DFT results

Q: What does MACE-MPA-0 (machine-learned potential) give for a neutral vacancy on the Si sublattice in α-cristobalite SiO2 (P4_12_12) (24-atom cell, Si-rich)?
A: The E_f is 15.99 eV.

Task: estimate the Stillinger-Weber (force field) result for monoclinic CdHgZnTe3 (Cm) (remark: without LO-TO splitting).
Answer: highest Γ-point phonon frequency 259 1/cm

Q: What does PBE give for As substituting for C in a sheet of C (1 in 32)?
A: The largest local magnetic moment (spin contribution) is 0.180 Bohr magnetons.

Task: estimate the LDA (VWN)+U result for rhombohedral NiClI (R3m).
Answer: magnetization M 0.67 μB/atom

Task: estimate the PBEsol result for the (110) surface of Ta5As4 (I4/m) (13.8 Å film).
Answer: mean NN distance 2.614 Å, film thickness t from the outermost nuclear positions 11.63 Å and minimum distance between any two atoms 2.582 Å

Task: estimate the PBE result for the (110) facet of rock-salt CrN (7.2 Å film) (remark: not the ground state; doubtful).
Answer: calculated E_gap 0.00 eV

Q: What does PET-OMat-S (machine-learned potential) give for orthorhombic GdScSi2 (Amm2) (remark: without LO-TO splitting)?
A: The highest Γ-point phonon frequency is 351 1/cm.

Task: estimate the PBE result for the (11-20) facet of hexagonal CoAg (P-6m2) (5.4 Å film).
Answer: spin polarization around the Fermi energy -71.38 % and largest local magnetic moment (spin contribution) 1.860 Bohr magnetons

Q: What does PBEsol give for monoclinic ordered Ge0.5Si2.5N4 (Pm)?
A: The lattice parameter a is 7.678 Å, the length of lattice vector b is 2.939 Å and the lattice parameter c is 7.701 Å.

Task: estimate the SCAN result for a (010) film of TiSi (about 10 Å thick, with Zr for the outermost Ti).
Answer: average DOS within approximately ±0.2 eV of the Fermi level 0.576 states/eV per atom

Q: What does PBE+D3(BJ) give for trigonal HfSTe (P3m1)?
A: The lattice parameter a is 3.738 Å, the lattice parameter c is 6.231 Å, the crystal density is 7.449 g/cc, the mean NN distance is 2.650 Å and the avg. interlayer spacing is 6.231 Å.

Task: estimate the LDA result for a neutral Se vacancy (site 2 of 3) in a sheet of Ge4SSe3 (32-atom cell, from the pure elements) (remark: doubtful).
Answer: E_f 2.12 eV